Formula & Case & Theory & Remark & Binding energy Eb of the molybdenum 3d5/2 level with respect to the Fermi energy after calibration to one experimental line [eV] & ΔBE(Mo 3d5/2) vs. the substrate peak [eV] & ΔBE_initial(Mo 3d5/2) vs. substrate peak [eV] & Final-state contribution to the Mo 3d5/2 core-level shift relative to the substrate peak [eV] \\
\hline
Mo(110) slab with a p(2×1) array of O adatoms in threefold-coordinated hollows (½ monolayer) & surface Mo atom (bonded to 2 O and 10 Mo, and to C of the adsorbate; 0.9 Å below the adsorbate-free surface's top heavy atom) beside intact adsorbed hexafluoroacetylacetone (enol), areal coverage of 0.89 per square nanometer & r2SCAN ΔSCF on r2SCAN+rVV10 geometries & its lab check passed, but had no case like this; at best metastable, as a reacted form is lower & 228.30 & 0.41 & 0.51 & -0.10 \\